Simulation summary

We ran r2SCAN meta-GGA on Zr6FeBi2 in P-62m and found that its elastic constant C11 is 175 GPa, its elastic constant C12 is 86.0 GPa, its elastic constant C13 is 78.6 GPa, its elastic constant C33 is 119 GPa and its elastic constant C44 is 71.7 GPa.

We ran r2SCAN+rVV10 on C10H12O3N2 in P1 and found that its elastic constant C44 is 7.9 GPa, its elastic constant C55 is 5.3 GPa, its elastic constant C66 is 11.0 GPa, its elastic constant C14 is 1.6 GPa, its elastic constant C15 is -1.6 GPa and its elastic constant C16 is 6.5 GPa.

When CrSn3Se6 in R3 is calculated with r2SCAN+rVV10, the elastic constant C15 is 5.6 GPa.

When PtP2O6 in Pmna is calculated with r2SCAN meta-GGA, the elastic constant C11 is 153 GPa, the elastic constant C12 is 50.5 GPa, the elastic constant C13 is 19.4 GPa, the elastic constant C22 is 72.8 GPa, the elastic constant C23 is -10.2 GPa and the elastic constant C33 is 67.4 GPa.

When ungemachite (K3Na8Fe(NO3)2(SO4)6·6H2O) is calculated with r2SCAN+U+rVV10, the elastic constant C15 is 0.5 GPa.

When NiMn2SnO6 in P1 is calculated with r2SCAN+U, the elastic constant C44 is 63.1 GPa, the elastic constant C55 is 95.1 GPa, the elastic constant C66 is 63.5 GPa, the elastic constant C14 is 21.9 GPa, the elastic constant C15 is -0.6 GPa and the elastic constant C16 is 1.3 GPa.

We ran r2SCAN meta-GGA on Rb2Ti(PO4)2 in P-3 and found that its elastic constant C11 is 90.7 GPa, its elastic constant C12 is 8.1 GPa, its elastic constant C13 is 35.2 GPa, its elastic constant C33 is 85.1 GPa, its elastic constant C44 is 14.3 GPa and its elastic constant C14 is 3.3 GPa.

When Mg6IrPt5 in P2/m is calculated with r2SCAN meta-GGA, the elastic constant C44 is 85.9 GPa, the elastic constant C55 is 18.4 GPa, the elastic constant C66 is 87.0 GPa, the elastic constant C15 is -29.5 GPa, the elastic constant C25 is 24.2 GPa and the elastic constant C35 is -17.6 GPa.

When Sr2B5O9(OH)·H2O in P1 is calculated with r2SCAN meta-GGA, the elastic constant C11 is 124 GPa, the elastic constant C12 is 52.5 GPa, the elastic constant C13 is 29.0 GPa, the elastic constant C22 is 193 GPa, the elastic constant C23 is 29.7 GPa and the elastic constant C33 is 143 GPa.

We ran r2SCAN meta-GGA on MgIn2F4 in C2/c and found that its elastic constant C44 is 24.7 GPa, its elastic constant C55 is 13.8 GPa, its elastic constant C66 is 1.1 GPa, its elastic constant C15 is -6.3 GPa, its elastic constant C25 is -4.9 GPa and its elastic constant C35 is -10.1 GPa.

When HfNb2Cr8Al in R3m is calculated with r2SCAN meta-GGA, the elastic constant C11 is 334 GPa, the elastic constant C12 is 167 GPa, the elastic constant C13 is 159 GPa, the elastic constant C33 is 342 GPa, the elastic constant C44 is 79.9 GPa and the elastic constant C14 is -11.9 GPa.

When Ni3B in Cmcm is calculated with r2SCAN meta-GGA, the elastic constant C44 is 75.1 GPa, the elastic constant C55 is 145 GPa and the elastic constant C66 is 108 GPa.

We ran r2SCAN meta-GGA on Ba5Si2N6 in P2_12_12_1 and found that its elastic constant C11 is 115 GPa, its elastic constant C12 is 45.8 GPa, its elastic constant C13 is 54.4 GPa, its elastic constant C22 is 87.7 GPa, its elastic constant C23 is 49.3 GPa and its elastic constant C33 is 122 GPa.

When CaCuP2O7 in P2_1/c is calculated with r2SCAN meta-GGA, the elastic constant C46 is -13.9 GPa.

We ran r2SCAN+U on ZnVSi2O6 in C2/c and found that its elastic constant C46 is -3.1 GPa.

When Ti3Nb3Si4 in Amm2 is calculated with r2SCAN meta-GGA, the elastic constant C44 is 131 GPa, the elastic constant C55 is 143 GPa and the elastic constant C66 is 146 GPa.

When Ta4NbB6 in Cmmm is calculated with r2SCAN meta-GGA, the elastic constant C11 is 590 GPa, the elastic constant C12 is 137 GPa, the elastic constant C13 is 189 GPa, the elastic constant C22 is 610 GPa, the elastic constant C23 is 170 GPa and the elastic constant C33 is 519 GPa.

When CaLa2S4 in I-42d is calculated with r2SCAN meta-GGA, the elastic constant C11 is 133 GPa, the elastic constant C12 is 31.2 GPa, the elastic constant C13 is 38.5 GPa, the elastic constant C33 is 122 GPa, the elastic constant C44 is 30.3 GPa and the elastic constant C66 is 28.3 GPa.

When NiGe2 in Pnnm is calculated with r2SCAN meta-GGA, the elastic constant C11 is 256 GPa, the elastic constant C12 is 92.3 GPa, the elastic constant C13 is 71.1 GPa, the elastic constant C22 is 197 GPa, the elastic constant C23 is 82.9 GPa and the elastic constant C33 is 152 GPa.

We ran r2SCAN meta-GGA on Bi3O4Cl in C2/c and found that its elastic constant C11 is 62.0 GPa, its elastic constant C12 is 28.0 GPa, its elastic constant C13 is 20.1 GPa, its elastic constant C22 is 81.8 GPa, its elastic constant C23 is 18.8 GPa and its elastic constant C33 is 85.5 GPa.

We ran r2SCAN meta-GGA on Sc8Co2Ag in Imm2 and found that its elastic constant C44 is 24.3 GPa, its elastic constant C55 is 32.9 GPa and its elastic constant C66 is 37.1 GPa.

We ran r2SCAN+rVV10 on La3YAs4 in Cmmm and found that its elastic constant C11 is 133 GPa, its elastic constant C12 is 25.0 GPa, its elastic constant C13 is 63.7 GPa, its elastic constant C22 is 173 GPa, its elastic constant C23 is 25.0 GPa and its elastic constant C33 is 133 GPa.

When alpha-Ti6Sn5 is calculated with r2SCAN meta-GGA, the elastic constant C11 is 207 GPa, the elastic constant C12 is 62.3 GPa, the elastic constant C13 is 64.9 GPa, the elastic constant C22 is 188 GPa, the elastic constant C23 is 79.3 GPa and the elastic constant C33 is 163 GPa.

We ran r2SCAN meta-GGA on Ba2CuScO4 in P4/mmm and found that its elastic constant C11 is 179 GPa, its elastic constant C12 is 56.0 GPa, its elastic constant C13 is 49.3 GPa, its elastic constant C33 is 209 GPa, its elastic constant C44 is 17.1 GPa and its elastic constant C66 is 62.1 GPa.